DFT results

Within PET-OMAD-S (machine-learned potential), rock-salt BaS (Fm-3m, no. 225) (-1% axial strain in the [110] direction) is found to have a lowest optical phonon at the zone centre (negative if imaginary) of 141.7 cm⁻¹.
Within MEAM (force field), L10 FePt (P4/mmm, no. 123) (-1.6% isotropic strain within the (001) plane) is found to have a lowest optical phonon at the zone centre (negative if imaginary) of 166.9 cm⁻¹.
Within SevenNet-0 (machine-learned potential), monoclinic Ge2HfN8Si3 (C2, no. 5) is found to have a lowest optical phonon at the zone centre (negative if imaginary) of 98.36 cm⁻¹.
Within MACE-MPA-0 (machine-learned potential), Ba2TiPbO6 (Amm2) is found to have a lowest optical phonon at the zone centre (negative if imaginary) of 67.63 cm⁻¹.